First-principles data

r2SCAN predicts that HgBa2O3 (R-3m, rhombohedral) has a total magnetic moment per atom of 0.0 μB per atom. r2SCAN predicts that CaCs2Br4 (I4/mmm, tetragonal) has a total magnetic moment per atom of 0.0 μB per atom. r2SCANh predicts that Sn7Zn8Cu16CS32 (Cm, monoclinic) has a total magnetic moment per atom of 0.0 μB per atom. HSE06 gives Cu2GeSe2S (Imm2, orthorhombic) a total magnetic moment per atom of 0.0 μB per atom.